* diffusion of the pair of substitutional P and a vacancy on Al sites along the Σ5 (310)[001] symmetric tilt grain boundary in CsCl-type IrAl: PBEsol (remark: not checked against measurements) ΔE_seg (reference: same defect in bulk IrAl, negative = segregation favored) -1.54 eV